Compound	Symmetry	Theory	Result
Co2Al5	P63/mmc	r2SCAN	shear modulus 95 GPa; Young's modulus 231 GPa
(100) rock-salt ThC surface	Fm-3m, #225	r2SCAN	work function 2.86 eV
tetragonal Na2Zn7Sn2As8	P-4m2, #115	r2SCANh	theoretical band gap 0.56 eV
orthorhombic Zr3Co	Pnma, #62	BEEF-vdW	magnetization M 0.00 μB per atom